DFT results

1. Mg4BaGe2Si in P4/mmm, #123: HSE03 density of states within about 0.2 eV of the Fermi energy 0.128 states/eV per atom
2. rhombohedral LaAlO3 in R-3c, +1.5% shear strain between [1-100] and [11-20]: G0W0+BSE refractive index at λ = 589 nm from the Bethe–Salpeter equation 2.123; vs measured: unstrained LaAlO3 (R-3c): refractive index 2 (single crystal, at 611 nm)
3. KBrI2 in P63/mmc: TASK electron band mass 0.90 m0
4. SrLaFe2O6 in Fm-3m: SevenNet-l3i5 (machine-learned potential) arithmetic mean of the Voigt and Reuss shear moduli 56.93 GPa, polycrystalline Young's modulus (Hill) 144.8 GPa, highest Gamma-point phonon wavenumber of the calculated cell 512.9 1/cm, ν (Hill average) 0.272, aggregate compressional wave velocity V_P 5.510 km/s, transverse wave speed c_T in a polycrystalline solid 3.085 km/s
5. AlAuCa in P4/nmm, #129: PBEsol density of states within about 0.2 eV of the Fermi energy 0.513 states/eV per atom, orientationally averaged unscreened plasma frequency 5.388 eV, in-plane Drude plasma frequency 6.305 eV, Drude plasma frequency for light polarized along c 2.752 eV, directionally averaged resistivity–mean free path product 12.13 10⁻¹⁶ Ω m², product of resistivity and electron mean free path in the ab plane 9.058 10⁻¹⁶ Ω m²
6. ZrGeO4 in Cmmm, #65, -1.5% (001) biaxial strain: r2SCAN unit cell dimension a 6.425 Å, cell length b 6.577 Å, cell parameter along the c axis 3.095 Å, D_calc 5.786 g cm⁻³, avg. NN distance r_NN 1.922 Å, smallest first-neighbour distance of zirconium 2.062 Å
7. TaTiHf2N in P4/mmm, #123: PBEsol unit cell dimension a 4.445 Å, cell parameter along the c axis 4.067 Å, D_calc 12.39 g cm⁻³, avg. NN distance r_NN 2.305 Å
8. MgScCuSn in F-43m: r2SCAN orientationally averaged unscreened plasma frequency 3.828 eV, directionally averaged resistivity–mean free path product 21.28 10⁻¹⁶ Ω m²